compound	space group	case	theory	remark	work function [eV]
HfVGa	-	(100) film, about 9 Å thick (on the ordered crystal's own axes), with In for the outermost Ga	DFT (r2SCAN)	-	4.15
Y<sub>2</sub>SnC	No. 166	(11-20) surface, 5.4 Å film	DFT (r2SCAN)	-	2.70
In<sub>4</sub>Bi	No. 12	(001) surface, 5.5 Å film	hybrid DFT (HSE06)	doubtful	3.84
Cu<sub>3</sub>Sn	No. 194	(10-10) surface, 9.5 Å film	hybrid DFT (HSE06)	doubtful: the k-mesh, or the interpolation on it, may be too coarse	4.30
Ta<sub>3</sub>W<sub>4</sub>Mo	No. 123	(110) surface, 4.5 Å film	DFT-PBEsol	-	4.69
Li<sub>2</sub>CaGe	No. 225	(110) surface, 6.9 Å film	DFT (LDA)	-	3.57
TiMo<sub>3</sub>	No. 71	(010) surface, 6.6 Å film	DFT (LDA)	-	5.11
Mg<sub>3</sub>La<sub>2</sub>Pd<sub>2</sub>	No. 12	(100) surface, 4.8 Å film	mBEEF	-	2.67
Mg<sub>2</sub>YGa<sub>4</sub>	No. 15	(001) surface, 5.7 Å film	DFT-PBEsol	-	3.85
AgCu6	Immm	(100) surface, 5.3 Å film	hybrid DFT (HSE06)	-	4.26
LaCoAl	No. 14	(001) surface, 10.1 Å film	r2SCAN+rVV10	-	3.18
Y<sub>2</sub>NiSi<sub>2</sub>	-	(001) film, about 9 Å thick (on the ordered crystal's own axes), with Lu for the outermost Y	DFT-PBEsol	-	3.42
Nb2Ni3Si	P63/mmc	(10-10) surface, 12.5 Å film	vdW-DF3-opt2	-	4.39
Nb<sub>3</sub>Te<sub>2</sub>	No. 139	sheet, 2 layers	vdW-DF3-opt2	-	4.03
Ir<sub>4</sub>Co	No. 87	(110) surface, 8.4 Å film	hybrid DFT (HSE06)	doubtful	5.15
Mg<sub>8</sub>In<sub>3</sub>	No. 12	(100) surface, 14.4 Å film	DFT-PBEsol	-	3.67